Crystal, Symmetry, Case, Method, Zn-As bond length (4 nearest As atoms) [Å], Longitudinal force constant ΦL(Zn–As) for the 4 As atoms nearest to Zn [eV/Å²]
zinc-blende GaAs, F-43m, "Zn on Ga's site, charge -1", HSE06, 2.45, 4.9